{"formula": "isolated neutral He–V diatomic system", "case": "pair energy minus the sum of the isolated-atom energies, lowest state found", "xc": "scalar-relativistic PBE0", "remark": "not checked against measurements", "interatomic potential at 0.6 Å [eV]": 75.46, "interatomic potential at 0.7 Å [eV]": 47.49, "interatomic potential at 0.8 Å [eV]": 30.60, "interatomic potential at 0.9 Å [eV]": 19.73, "interatomic potential at 1 Å [eV]": 12.62, "interatomic potential at 1.1 Å [eV]": 7.981}